Q: What does r²SCAN+rVV10 give for a Zr atom (in C9H17N2Zr; bonded to 2 N and 5 C, and to N of the surface) of the adsorbed product of the step ZrCp(NMe2)3 → Zr(C5H5)(NMe2)2* + NMe2* on bare TiN (100) substrate (adsorbate coverage of 0.86 per nm²) (remark: the program warned about the relaxation's electronic state; the product may have lower forms)?
A: The bond distance R(Zr–N) is 2.22 Å, the shortest Zr–C bond length is 2.50 Å, the largest bonded Zr–C distance is 2.58 Å, the Zr–N(surf) bond length is 2.17 Å and the perpendicular height above the outermost heavy atom of the adsorbate-free substrate is 2.2 Å.